Cs2SnCl4I2 (space group I4/mmm); PBEsol+D3(BJ); E_f: -1.60 eV atom⁻¹
Ga2AlAs2Bi (space group P3m1); WC; E_f: -0.15 eV atom⁻¹
Sc5Ga3N8 (space group C222); RPA@r²SCAN; E_f: -1.32 eV atom⁻¹
Zr2C (space group P-3m1); HSE06; E_f: -0.73 eV atom⁻¹